Calculated properties

| Formula | Space group | System | Functional | Result |
|---|---|---|---|---|
| WRhPt | I4mm | (100)-oriented surface, 5.5 Å slab | SevenNet-l3i5 (machine-learned potential) | surface formation energy 2.38 J/m2 |
| Ti₂FeCoSb₂ | I4̄2d | - | PBEsol | near-Fermi-level density of states (DOS, window half-width ≈ 0.4 eV) 0.983 states/eV per atom; spin polarization ratio near the Fermi energy -26.72 %; largest atomic spin magnetic moment 0.816 μB |